Q: What does r²SCAN+rVV10 give for a surface O atom (bonded to 2 Si, and to La of the adsorbate; 1.7 Å below the adsorbate-free surface's top heavy atom) beside the adsorbed product of the step La-O-H* + HfCl4 → La-O-HfCl3* + HCl (earlier: LaCp3 binds at O-H and loses Cp as CpH, then H2O replaces the grafted group's Cp with OH, releasing CpH (twice)) on α-cristobalite SiO₂(101) surface with 4.9 single silanol groups per nm² (coverage = 0.61/nm2) (remark: the product may have lower forms)?
A: The smallest bond length d(O–Si) is 1.63 angstrom, the largest bond length d(O–Si) is 1.64 angstrom and the O–La bond length to the adsorbate is 2.86 angstrom.